DFT results

[r²SCAN+D3(BJ)-ATM] GeTe, neutral Ge-on-Te antisite in a sheet, 32-atom cell: calculated maximum bandgap in the neighbourhood of the Fermi energy = 1.042 eV, calculated energy separation between the highest filled and lowest empty states = 1.042 eV